compound  case  theory  remark  harmonic frequency [cm⁻¹]
α-cristobalite SiO2(101) with 4.9 single silanols per nm²  band of the antisymmetric N-C stretch of CH3 bonded to N (mixed with the rock of CH3 bonded to N; the higher in wavenumber of 2 such; one mode per cell) at the reacting site after the step O-SiMe3* + ZrCp(NMe2)3 → O-Zr(C5H5)(NMe2)2* + SiMe3(NMe2) (earlier: SiMe3(NMe2) binds at O-H and loses NMe2 as HNMe2), 1.6 nm² cell  rev-vdW-DF2  such values missed their lab check in r2SCAN+rVV10; the product may have lower forms  1153